Simulation summary

## ordered Ga₀.₅Al₀.₅Sb in P3m1, trigonal
DFT-PBE results
volume per atom: 30 Å^3/atom

## Lu₂CdSe₄ in Fd3̄m, cubic
DFT-PBEsol results
electron band mass: 0.14 m0

## ordered Ba₀.₅Sr₀.₅ZrO₃ in Amm2, orthorhombic
DFT-PBEsol results
εs: 63

## AgZn in R-3m
rSCAN results
remark: doubtful
Fermi velocity averaged over the Fermi surface: 12.64 10⁵ m/s

## La₂RuMnO₆ in Fm3̄m, cubic
WC results
electronic DOS in a window of about ±0.2 eV centered on the Fermi energy: 0.273 states/eV per atom
spin polarization P close to the Fermi level: -25.26 %
largest atomic spin magnetic moment: 2.417 μB

## ordered Ca₀.₅Ba₀.₅TiO₃ in P4mm, tetragonal
DFT-PBEsol results
theoretical density: 5.072 g cm⁻³
average nearest-neighbour interatomic distance: 2.058 angstrom
lattice parameter a: 3.907 angstrom
average distance from the Ba site to its 8 nearest neighbors: 2.776 angstrom

## ZrSi5C6 in R3
PET-OMAD-S (machine-learned potential) results
remark: without LO-TO splitting
highest optical phonon frequency at Γ: 855 cm⁻¹

## Sc₃AlC in Pm3̄m, cubic, at the lattice parameters of Ti₃AlC
DFT-PBEsol results
remark: without LO-TO splitting
highest optical phonon frequency at Γ: 598 cm⁻¹

## HfV2TiSi8 in Cm
SevenNet-0 (machine-learned potential) results
remark: doubtful: it relaxed to a cell whose proportions differ from the given one's by over 8%
softest optical mode frequency at q = 0 (negative if unstable): 97.21 cm⁻¹

## rock-salt PbTe, +1.2% uniaxial deformation along [001]
DFT-PBEsol results
theoretical density: 8.253 g cm⁻³
average nearest-neighbour interatomic distance: 3.216 angstrom
min. Pb–1NN distance: 3.216 angstrom
maximum distance from Pb to its first-shell neighbors: 3.256 angstrom
average strain perpendicular to the loading direction: -0.035 %
measured: unstrained PbTe (altaite, Fm-3m): density 8.16 g/cm³ (293 K)

## MnFeCo₃Ni₃ in R3̄m, rhombohedral, +1.5% (0001) biaxial strain
MACE-MPA-0 (machine-learned potential) results
E_strain: 5.905 meV/atom
half-trace of the in-plane stress tensor (compression negative): 5.397 GPa

## NbW₃S₈ in P6̄m2, hexagonal, at 1 GPa
PBE+D3(BJ) results
remark: doubtful
electronic DOS in a window of about ±0.4 eV centered on the Fermi energy: 0.186 states/eV per atom